First-principles data

| formula | symmetry | case | functional | remark | result |
|---|---|---|---|---|---|
| orthorhombic La3GaO6 | Cmc21, #36 | - | r2SCAN | signs depend on the cell's orientation | piezoelectric stress coefficient (e15) 0.20 C/m²; piezoelectric stress coefficient (e24) 0.09 C/m²; piezoelectric stress coefficient (e31) -0.22 C/m²; piezoelectric stress coefficient (e32) -0.38 C/m²; piezoelectric stress coefficient (e33) -0.06 C/m² |
| tetragonal BiOS | I4/mmm, #139 | hole transport | HSE06+SOC | - | Seebeck coefficient at 600 K (doping 1e+18 per cm³) 733 μV/K; Seebeck coefficient at 600 K (doping 1e+19 per cm³) 536 μV/K; Seebeck coefficient at 600 K (doping 1e+20 per cm³) 338 μV/K; Seebeck coefficient at 600 K (doping 1e+21 per cm³) 142 μV/K |